Calculated properties

crystal  system  theory  remark  result
amorphous InZnO_x (In/Zn = 2/1)  O atom (bonded to 4 In; 2.71 Å from the defect) at an O vacancy (charge +2; the missing O was bonded to 3 In; nearest metals In at 2.4 Å, In at 2.5 Å, Zn at 2.8 Å, In at 3.2 Å and In at 3.4 Å)  r2SCAN meta-GGA  such values missed their lab check; a learned potential made the glass  quadrupole coupling C_Q of ¹⁷O 1.95 MHz; field-gradient asymmetry η 0.83
a-In–Ga–Zn–O with cation ratio In:Ga:Zn = 1:4:1  O atom (bonded to 2 Ga and 1 Zn; 1.61 Å from the defect) at interstitial H (charge +1; as a hydroxyl; nearest metals Zn at 2.5 Å, Ga at 2.5 Å, Ga at 2.6 Å, Zn at 2.6 Å and Ga at 2.7 Å)  r2SCAN meta-GGA  such values missed their lab check; a learned potential made the glass  quadrupole coupling C_Q of ¹⁷O 4.10 MHz; field-gradient asymmetry η 0.88
a-In–Ga–Zn–O with cation ratio In:Ga:Zn = 5:1:6  O atom (bonded to 3 In at 2.03 to 2.22 Å), quenched, defect-free, sample ID 5  HSE06 on r2SCAN geometries  such values missed their lab check; a learned potential made the glass  quadrupole coupling C_Q of ¹⁷O 4.84 MHz
a-In–Ga–Zn–O with cation ratio In:Ga:Zn = 1:3:6  O atom (bonded to 1 Ga and 2 Zn; 3.91 Å from the defect) at interstitial H (charge -1; as a hydroxyl; nearest metals Zn at 2.6 Å, Zn at 2.6 Å, Zn at 2.6 Å, Ga at 2.6 Å and Zn at 2.8 Å)  HSE06 on r2SCAN geometries  such values missed their lab check; a learned potential made the glass; it may ionize in a larger cell; metals trap two of the electrons, and in HSE06 such forms are almost never as stable as charge +1; includes a lasting rearrangement of the glass  quadrupole coupling C_Q of ¹⁷O 4.78 MHz
amorphous InGaO_x (In/Ga = 2/1)  O atom (bonded to 1 In and 2 Ga; 2.53 Å from the defect) at interstitial H (charge -1; as H on metal; nearest metals Ga at 1.6 Å, In at 2.5 Å, In at 2.8 Å, In at 3.0 Å and Ga at 3.2 Å)  r2SCAN meta-GGA  such values missed their lab check; a learned potential made the glass; usually not the lowest form at this charge; the sign means little, as η is near 1  quadrupole coupling C_Q of ¹⁷O -5.36 MHz; field-gradient asymmetry η 0.96
amorphous InZnO_x (In/Zn = 1/5)  O atom (bonded to 2 In and 2 Zn; 3.99 Å from the defect) at interstitial H (charge -1; as H on metal; nearest metals In at 1.8 Å, Zn at 1.8 Å, Zn at 2.8 Å, Zn at 2.9 Å and Zn at 3.0 Å)  LAK on r2SCAN geometries  such values missed their lab check; a learned potential made the glass; usually not the lowest form at this charge  quadrupole coupling C_Q of ¹⁷O -2.18 MHz
amorphous Ga-Zn oxide (Ga:Zn = 5:1)  O atom (bonded to 3 Ga; 2.65 Å from the defect) at interstitial H (charge -1; as H on metal; nearest metals Ga at 1.6 Å, Ga at 2.3 Å, Ga at 2.6 Å, Ga at 3.0 Å and Ga at 3.2 Å)  r2SCAN meta-GGA  such values missed their lab check; a learned potential made the glass; usually not the lowest form at this charge  quadrupole coupling C_Q of ¹⁷O 5.82 MHz; field-gradient asymmetry η 0.49
amorphous GaZnO_x (Ga/Zn = 1/1)  O atom (bonded to 2 Ga and 1 Zn; 1.74 Å from the defect) at interstitial H (charge -1; as a hydroxyl; nearest metals Zn at 2.4 Å, Zn at 2.5 Å, Ga at 2.6 Å, Ga at 2.7 Å and Zn at 2.7 Å)  LAK on r2SCAN geometries  such values missed their lab check; a learned potential made the glass; metals trap two of the electrons; includes a lasting rearrangement of the glass; the sign means little, as η is near 1  quadrupole coupling C_Q of ¹⁷O -4.22 MHz
amorphous GaZnO_x (Ga/Zn = 2/1)  O atom (bonded to 2 Ga and 1 Zn at 1.82 to 1.93 Å), quenched, defect-free, sample ID 6  HSE06 on r2SCAN geometries  such values missed their lab check; a learned potential made the glass  quadrupole coupling C_Q of ¹⁷O 3.84 MHz
amorphous In-Ga-Zn oxide (In:Ga:Zn = 2:1:3)  O atom (bonded to 2 In and 2 Zn at 1.88 to 2.35 Å), defect-free, quenched sample 4  r2SCAN meta-GGA  such values missed their lab check; a learned potential made the glass  quadrupole coupling C_Q of ¹⁷O 2.37 MHz; field-gradient asymmetry η 0.82
a-In–Ga–Zn–O with cation ratio In:Ga:Zn = 3:2:1  O atom (bonded to 3 In and 1 Zn; 3.62 Å from the defect) at an O vacancy (charge +2; the missing O was bonded to 1 In, 1 Ga and 1 Zn; nearest metals In at 2.2 Å, Ga at 2.5 Å, Zn at 2.7 Å, Zn at 2.7 Å and In at 3.5 Å)  LAK on r2SCAN geometries  such values missed their lab check; a learned potential made the glass  quadrupole coupling C_Q of ¹⁷O 3.43 MHz
a-In–Ga–Zn–O with cation ratio In:Ga:Zn = 1:2:1  O atom (bonded to 1 In, 2 Ga and 1 Zn at 1.91 to 2.44 Å), quenched, defect-free, sample ID 6  r2SCAN meta-GGA  such values missed their lab check; a learned potential made the glass  quadrupole coupling C_Q of ¹⁷O -3.69 MHz; field-gradient asymmetry η 0.73